First-principles data

TaNb3W2C3 (space group P3m1), neutral Ta-on-W antisite (site 1 of 2), 36-atom cell
functional: BLYP
density of states N(E) averaged over approximately EF ± 0.4 eV: 0.411 states/eV per atom

ikunolite (Bi4S3) (space group R-3m), Se substituting for S (6-fold site), 1 in 12
functional: HSE06+D3(BJ)
density of states N(E) averaged over approximately EF ± 0.4 eV: 0.141 states/eV per atom

Pt5Rh6Ta (space group Cmmm), neutral V_Rh center (next to 7 Pt, 4 Rh and 1 Ta), calculated in a cell of 36 atoms
functional: hybrid DFT (HSE06)
density of states N(E) averaged over approximately EF ± 0.4 eV: 0.743 states/eV per atom

AuNb6Rh (space group Pm-3), Pt_Au center, site fraction 1/4
functional: DFT (r2SCAN)
density of states N(E) averaged over approximately EF ± 0.4 eV: 0.974 states/eV per atom

NbCoB2 (space group Pnma), Zn substituting for Co, 1 in 8
functional: vdW-DF2
density of states N(E) averaged over approximately EF ± 0.4 eV: 0.523 states/eV per atom

Au8In3La3 (space group C2/m), neutral V_Au center (6-fold site), calculated in a cell of 28 atoms
functional: hybrid DFT (HSE06)
density of states N(E) averaged over approximately EF ± 0.4 eV: 0.457 states/eV per atom

CuNiP2Sr2 (space group P-6m2), neutral V_P center (next to 3 Cu), calculated in a cell of 24 atoms
functional: BEEF-vdW
remark: doubtful
density of states N(E) averaged over approximately EF ± 0.4 eV: 0.395 states/eV per atom

CCrNTi (space group P-1), neutral V_Ti center (next to 2 C and 4 N), calculated in a cell of 32 atoms
functional: DFT (PBEsol)
remark: doubtful: the cells may be in different spin or electronic states, so their differences needn't come from the stated change
density of states N(E) averaged over approximately EF ± 0.4 eV: 0.473 states/eV per atom
degree of spin polarisation around EF: -12.03 %
net magnetic moment of the simulation cell (spin only): 0.300 Bohr magnetons
max. atomic spin moment ms: 1.495 Bohr magnetons

Ca3In3Sn2 (space group Cmcm)
functional: r2SCAN+D3(BJ)
density of states N(E) averaged over approximately EF ± 0.4 eV: 0.469 states/eV per atom

BaPd6Si4 (space group P-6m2), In_Si center (8-fold site), site fraction 1/12
functional: hybrid DFT (HSE06)
density of states N(E) averaged over approximately EF ± 0.4 eV: 0.312 states/eV per atom

Ag3BiSe4 (space group Pmn2_1), neutral V_Se center (site 1 of 3), calculated in a cell of 32 atoms
functional: DFT (PBEsol)
remark: doubtful: the cells may differ in a second way, such as a distortion that only some of them made, so their differences needn't come from the stated change
density of states N(E) averaged over approximately EF ± 0.4 eV: 0.513 states/eV per atom

AgAuHf (space group I4mm)
functional: r2SCAN+rVV10
density of states N(E) averaged over approximately EF ± 0.4 eV: 0.440 states/eV per atom

InIr4Se8 (space group F-43m)
functional: DFT (r2SCAN)
density of states N(E) averaged over approximately EF ± 0.4 eV: 0.511 states/eV per atom

LaScCu4 (space group Cmmm)
functional: HSE12s
density of states N(E) averaged over approximately EF ± 0.4 eV: 0.574 states/eV per atom

Sc6As5Te (space group C2/m), neutral Te-on-As antisite (site 1 of 3), 36-atom cell
functional: hybrid DFT (HSE06)
remark: doubtful: the average over energy may be far from the value at the Fermi level itself, and can even change the other way
density of states N(E) averaged over approximately EF ± 0.4 eV: 0.208 states/eV per atom

rock-salt CTi, Re_Ti center, doped with 12.5% rhenium
functional: rev-vdW-DF2
density of states N(E) averaged over approximately EF ± 0.4 eV: 0.344 states/eV per atom

B2Ca3PdPt6 (space group C2/m), Cu_Pt center, site fraction 1/18
functional: HISS
density of states N(E) averaged over approximately EF ± 0.4 eV: 0.173 states/eV per atom

Fe4MnSc (space group F-43m), neutral Sc_Fe center, calculated in a cell of 24 atoms
functional: r2SCAN+rVV10
density of states N(E) averaged over approximately EF ± 0.4 eV: 0.959 states/eV per atom
degree of spin polarisation around EF: -55.78 %
net magnetic moment of the simulation cell (spin only): 47.05 Bohr magnetons
max. atomic spin moment ms: 3.789 Bohr magnetons

Zn2Ag3 (space group C2/m)
functional: r2SCAN+SOC
density of states N(E) averaged over approximately EF ± 0.4 eV: 0.243 states/eV per atom

LaScZn4 (space group F-43m), neutral Zn vacancy, 24-atom cell
functional: hybrid DFT (HSE06)
density of states N(E) averaged over approximately EF ± 0.4 eV: 0.495 states/eV per atom

Co2LiO4 spinel, neutral V_O center, calculated in a cell of 28 atoms
functional: DFT (PBEsol)
density of states N(E) averaged over approximately EF ± 0.4 eV: 0.833 states/eV per atom
degree of spin polarisation around EF: -51.62 %
net magnetic moment of the simulation cell (spin only): 3.973 Bohr magnetons
max. atomic spin moment ms: 0.480 Bohr magnetons

MnCoPdNi (space group P42/mmc)
functional: DFT (PBEsol)
density of states N(E) averaged over approximately EF ± 0.4 eV: 1.287 states/eV per atom
degree of spin polarisation around EF: -2.36 %
max. atomic spin moment ms: 3.116 Bohr magnetons

B6NbTa2 (space group P-31m), neutral V_Ta center, calculated in a cell of 27 atoms
functional: DFT (LDA)
density of states N(E) averaged over approximately EF ± 0.4 eV: 0.237 states/eV per atom

ordered PdTe1.25S0.75 (space group P3m1), neutral V_Pd center (site 4 of 4), calculated in a cell of 36 atoms
functional: SCAN+rVV10
density of states N(E) averaged over approximately EF ± 0.4 eV: 0.461 states/eV per atom

InSb3Sn2 (space group I4/mmm), S_Sb center (next to 1 In and 5 Sn), site fraction 1/15
functional: hybrid DFT (HSE06)
remark: doubtful
density of states N(E) averaged over approximately EF ± 0.4 eV: 0.408 states/eV per atom

AsBiZr2 (space group P6_3/mmc), In_Bi center, site fraction 1/8
functional: rev-vdW-DF2
density of states N(E) averaged over approximately EF ± 0.4 eV: 0.476 states/eV per atom

CGeSi6 (space group Amm2), Bi_Ge center, site fraction 1/4
functional: SCAN+rVV10
density of states N(E) averaged over approximately EF ± 0.4 eV: 0.116 states/eV per atom

AgO3Se, neutral V_Se center in a sheet, calculated in a cell of 20 atoms
functional: TM
density of states N(E) averaged over approximately EF ± 0.4 eV: 0.440 states/eV per atom

T2-B2SiTa5, neutral V_Ta center (4-fold site), calculated in a cell of 32 atoms
functional: hybrid DFT (HSE06)
density of states N(E) averaged over approximately EF ± 0.4 eV: 0.226 states/eV per atom

MoNbSe4 (space group R3m)
functional: DFT (r2SCAN)
density of states N(E) averaged over approximately EF ± 0.4 eV: 0.391 states/eV per atom

BiGe2InTe5 (space group P3m1), Sn_In center, site fraction 1/4
functional: hybrid DFT (HSE06)
density of states N(E) averaged over approximately EF ± 0.4 eV: 0.187 states/eV per atom

Ti2RuZn (space group P4/mmm), Ni substituting for Zn, 1 in 8
functional: DFT (r2SCAN)
density of states N(E) averaged over approximately EF ± 0.4 eV: 0.577 states/eV per atom